Calculated properties

GGA-PBEsol predicts that Mn substituting for Ga (3-fold site) in FeGa3 (space group P42/mnm) (1 in 24) has a total magnetization of the cell of 4 μB and a max. atomic spin moment ms of 3.520 μB.
HSE06 hybrid DFT predicts that a neutral Se vacancy (3-fold site) in a sheet of Bi2SSe2 (35-atom cell) has a calculated width of the largest electronic gap close to EF of 0.936 eV and a calculated energy gap between occupied and unoccupied states of 0.936 eV.
GGA-PBEsol gives the (110) surface of Ru4GeSi3 (space group P4/mmm) (8.3 Å thick layer) a WF of 4.95 eV.
rev-vdW-DF2 gives a lanthanum atom occupying a tungsten lattice site (LaW) in WAl12 (space group Im-3) (sublattice concentration 1/4) (remark: doubtful: it includes the strain energy of another functional's geometry) a substitution energy E_sub of 3.10 eV.
HSE06 hybrid DFT gives Ag4AlGaB2S8 (space group C2) a volume per atom of 18.7 Å3/atom.
vdW-DF2 gives K3N (space group P63/mcm) an average DOS within approximately ±0.4 eV of the Fermi level of 0.866 states/eV per atom.
HSE12s gives the (100) surface of disodium chromate (space group I-42m) (11.0 Å thick layer) a calculated minimum vertical band gap of 4.608 eV.
N12 gives an indium atom occupying an aluminum lattice site (InAl) (next to 9 Al and 3 Co) in CoCu2Al2 (space group R3m) (sublattice concentration 1/14) an average DOS within approximately ±0.4 eV of the Fermi level of 0.653 states/eV per atom, a spin polarization near EF of -33.02 %, a total magnetization of the cell of 6.212 μB and a max. atomic spin moment ms of 1.071 μB.
r2SCAN meta-GGA gives TiTa2NbC4 (space group I-4m2) an a of 4.440 Å, a unit cell dimension c of 8.864 Å, a density of 10.47 g/cc, a mean NN distance of 2.203 Å and a shortest interatomic distance of 2.195 Å.
r2SCAN meta-GGA gives a tellurium atom occupying a selenium lattice site (TeSe) in nickel selenate (space group Cmcm) (sublattice concentration 1/6) an a of 5.466 Å, a b of 8.204 Å, a unit cell dimension c of 6.295 Å, an average distance from the dopant site to its 4 nearest neighbors of 1.827 Å and an atomic volume change ΔΩ/Ω0 of 1.519 %.
SevenNet-0 (machine-learned potential) gives Co4NiAl3 (space group Cmmm) a Debye temperature from elastic constants of 483.2 K.
r2SCAN meta-GGA gives neutral gadolinium on the copper site (GdCu) in gadolinium cuprate (space group Cmce) (simulation box of 28 atoms) an average DOS within approximately ±0.4 eV of the Fermi level of 0.061 states/eV per atom, a spin polarization near EF of 2.71 %, a total magnetization of the cell of 63 μB and a max. atomic spin moment ms of 6.913 μB.